Simulation summary

Crystal & System & Theory & Remark & log10 of the rate constant in s⁻¹ from the adsorbed state at 300 °C & log10 of the rate constant in s⁻¹ from the adsorbed state at 400 °C \\
\hline
α-cristobalite SiO2(101) surface with a single-silanol density of 4.9 nm⁻² & reaction O-TaCl4* + BH3 → O-TaHCl3* + BH2Cl (ligand swap with a co-reactant; following O-H* + TaCl5 → O-TaCl4* + HCl; the grafted Ta is bonded to one O and one OH of the surface), 1.63 nm² supercell & transition-state theory on rev-vdW-DF2//r2SCAN+rVV10 & not checked against measurements; the products lie above the transition state; the saddle may be that of another motion & 5.8 & 7.2 \\